unsupported 8-cation-layer Hf0.5Zr0.5O2 (100) slab cleaved from the tetragonal P42/nmc phase, indexed with a = 3.6 Å, b = 3.6 Å, c = 5.2 Å, Hf and Zr on alternating planes, each surface with 3 NH in place of O per 37 Å² / one-shot HSE06 on r²SCAN+rVV10 orbitals and geometries (remark: not checked against measurements; the bare film is only metastable; it may have no barrier to the lower form; sensitive to the arrangement of H; only metastable) / ionisation energy change ΔIE from the bare film (bulk band-edge reference, two-face average) -1.74 eV